First-principles data

Calculations on Li-Ti co-doped wurtzite GaN with 8.33% Li and 16.7% Ti on the cation sites (stress-free, one quasi-random Ga36Ti8Li4N48 cell) with DFT-PBEsol (remark: not checked against measurements) yield a static permittivity perpendicular to c (at fixed strain) of 11.75 and a static permittivity along c (at fixed strain) of 13.36. With DFT-r2SCAN, we obtain for Ca-substituted wurtzite ZnS (33.3% cation-site substitution) (stress-free, one quasi-random Zn32Ca16S48 cell) (remark: not checked against measurements) a static permittivity perpendicular to c (at fixed strain) of 8.89, a static permittivity along c (at fixed strain) of 10.58, an optical permittivity perpendicular to c of 4.79 and an optical permittivity along c of 4.88. Calculations on wz-AlN alloyed with As at an anion fraction of 2.08% (stress-free, Al48N47As cell) with DFT-PBEsol yield a static permittivity perpendicular to c (at fixed strain) of 8.50 and a static permittivity along c (at fixed strain) of 10.25. Calculations on Mg-substituted wurtzite ZnS (33.3% cation-site substitution) (stress-free, one quasi-random Zn32Mg16S48 cell) with DFT (LDA) (remark: not checked against measurements) yield a static permittivity perpendicular to c (at fixed strain) of 7.88, a static permittivity along c (at fixed strain) of 8.37, an optical permittivity perpendicular to c of 5.39 and an optical permittivity along c of 5.50.